Computed values

When WNb₃Se₈ [P6₃/mmc] is calculated with r²SCAN+rVV10, the calculated density is 7.02 g/cc, the energy relative to competing phases is 15 meV per atom, the cohesion energy is 5.09 eV per atom and the DOS(EF) is 0.46 per eV per atom.
When MnKO₂ [C2/m] is calculated with r²SCAN+U, the calculated density is 3.99 g/cc and the energy relative to competing phases is 26 meV per atom.
In the lab, AgAlSe2 (I-42d) shows a density of 5.07 g/cm³ (chalcopyrite, X-ray). We ran r²SCAN+rVV10 on chalcopyrite AgAlSe2 [I-42d] and found that its calculated density is 5.01 g/cc, its energy relative to competing phases is -40 meV per atom and its cohesion energy is 3.79 eV per atom.
When SbSe₂ [C2/m] is calculated with r²SCAN+rVV10, the calculated density is 5.64 g/cc, the energy relative to competing phases is -2 meV per atom and the cohesion energy is 2.98 eV per atom.
When SrRu2Ge2B [P4/mmm] is calculated with r2SCAN meta-GGA, the calculated density is 7.46 g/cc, the energy relative to competing phases is 44 meV per atom, the cohesion energy is 5.19 eV per atom and the DOS(EF) is 0.35 per eV per atom.
When TbSb3Se6 [P21/m] is calculated with r²SCAN+rVV10, the calculated density is 5.97 g/cc and the energy relative to competing phases is 11 meV per atom.
We ran r2SCAN meta-GGA on SrRh2As2 [I4/mmm] and found that its calculated density is 7.38 g/cc, its energy relative to competing phases is 7 meV per atom, its cohesion energy is 4.57 eV per atom and its DOS(EF) is 0.60 per eV per atom.
When Ti₂NpO₆ [C2/m] is calculated with r2SCAN meta-GGA, the calculated density is 6.39 g/cc, the energy relative to competing phases is -14 meV per atom and the cohesion energy is 6.88 eV per atom.
As measured, Na2Al2Si3O10(H2O)3 (paranatrolite) has a density of 2.2 g/cm³ (calculated from X-ray cell). When paranatrolite (Na₂Al₂Si₃O₁₀·3H₂O) is calculated with r2SCAN meta-GGA, the calculated density is 2.29 g/cc, the energy relative to competing phases is 28 meV per atom and the cohesion energy is 5.16 eV per atom.
We ran r²SCAN+rVV10 on MgBeSn2As4 [I-42m] and found that its calculated density is 4.84 g/cc, its energy relative to competing phases is 15 meV per atom and its cohesion energy is 3.42 eV per atom.
When AlGaInScO₆ [Pna2₁] (NSP calculation) is calculated with r2SCAN meta-GGA, the calculated density is 5.21 g/cc and the cohesion energy is 5.73 eV per atom.
When Ni₃Tl₂F₈ [C2/m] is calculated with r²SCAN+U, the calculated density is 5.89 g/cc and the energy relative to competing phases is 33 meV per atom.
In the lab, InSe (phase not stated) shows a density of 5.55 g/cm³. We ran r²SCAN+rVV10 on ε-indium(II) selenide and found that its calculated density is 5.47 g/cc, its energy relative to competing phases is -42 meV per atom and its cohesion energy is 3.33 eV per atom.
We ran r²SCAN+U on CrBaP₂O₇ [P1̄] and found that its calculated density is 4.15 g/cc and its energy relative to competing phases is 1 meV per atom.
When Ca7PbHf12O32 [Cm] is calculated with r2SCAN meta-GGA, the calculated density is 7.04 g/cc, the energy relative to competing phases is 69 meV per atom and the cohesion energy is 7.09 eV per atom.
We ran r2SCAN meta-GGA on Nb₇Si₈PO₃₂ [Fmm2] and found that its calculated density is 4.59 g/cc, its energy relative to competing phases is 195 meV per atom and its cohesion energy is 6.38 eV per atom.
We ran r2SCAN meta-GGA on ScSnH [Cmcm] and found that its calculated density is 5.60 g/cc, its energy relative to competing phases is 166 meV per atom, its cohesion energy is 3.66 eV per atom and its DOS(EF) is 0.26 per eV per atom.
When Fe₄Mn₂BaO₁₁ [Cc] is calculated with r²SCAN+U, the calculated density is 5.47 g/cc and the energy relative to competing phases is -15 meV per atom.
When DyPd4As3 [P4/mmm] is calculated with r2SCAN meta-GGA, the calculated density is 9.45 g/cc, the energy relative to competing phases is 88 meV per atom and the DOS(EF) is 0.45 per eV per atom.
When Mn₅As₄ [Cmc2₁] is calculated with r2SCAN meta-GGA, the calculated density is 6.12 g/cc, the energy relative to competing phases is 22 meV per atom, the cohesion energy is 3.48 eV per atom and the DOS(EF) is 0.35 per eV per atom.
When Mn₂ThGe₂ [I4/mmm] is calculated with r2SCAN meta-GGA, the calculated density is 8.57 g/cc, the energy relative to competing phases is -125 meV per atom, the cohesion energy is 4.63 eV per atom and the DOS(EF) is 0.26 per eV per atom.
When Co2NiGe2 [Pmma] is calculated with DFT (PBEsol), the calculated density is 8.80 g/cc, the energy relative to competing phases is -21 meV per atom and the DOS(EF) is 0.75 per eV per atom.
We ran r2SCAN meta-GGA on AlFe₄Ge [P3m1] and found that its calculated density is 7.29 g/cc, its energy relative to competing phases is 100 meV per atom, its cohesion energy is 4.40 eV per atom and its DOS(EF) is 0.84 per eV per atom.
When Ba2AgAl7 [P4mm] is calculated with r2SCAN meta-GGA, the calculated density is 4.04 g/cc, the energy relative to competing phases is 10 meV per atom, the cohesion energy is 3.49 eV per atom and the DOS(EF) is 0.32 per eV per atom.
When Fe2CoAl [F-43m] is calculated with r2SCAN meta-GGA, the calculated density is 7.06 g/cc, the energy relative to competing phases is 70 meV per atom, the cohesion energy is 4.63 eV per atom and the DOS(EF) is 0.80 per eV per atom.
We ran r2SCAN meta-GGA on AlMnSi [I4mm] and found that its calculated density is 5.13 g/cc, its energy relative to competing phases is 28 meV per atom and its cohesion energy is 4.12 eV per atom.
Experiment gives CuSrO2 (Cmcm) a density of 5.32 g/cm³ (single crystal, X-ray density). When tetragonal CuSrO₂ is calculated with r²SCAN+U, the calculated density is 5.76 g/cc and the energy relative to competing phases is 11 meV per atom.
We ran r²SCAN+rVV10 on InMnCuSe₃ [Cm] and found that its calculated density is 5.34 g/cc, its energy relative to competing phases is 24 meV per atom and its cohesion energy is 3.69 eV per atom.
We ran r2SCAN meta-GGA on Sn₃ZnEu₂ [P6₃/mmc] and found that its calculated density is 7.03 g/cc, its energy relative to competing phases is 1 meV per atom, its cohesion energy is 3.22 eV per atom and its DOS(EF) is 0.14 per eV per atom.
When LaNiGeN [P4/nmm] is calculated with r2SCAN meta-GGA, the calculated density is 7.36 g/cc, the energy relative to competing phases is -77 meV per atom, the cohesion energy is 5.29 eV per atom and the DOS(EF) is 0.34 per eV per atom.
We ran r2SCAN meta-GGA on TaHf₇O₁₆ [P1] and found that its calculated density is 10.55 g/cc, its energy relative to competing phases is 54 meV per atom and its cohesion energy is 7.71 eV per atom.
We ran r2SCAN meta-GGA on Bi₃Ba [Pm3̄m] and found that its calculated density is 9.31 g/cc, its energy relative to competing phases is 74 meV per atom, its cohesion energy is 2.75 eV per atom and its DOS(EF) is 0.52 per eV per atom.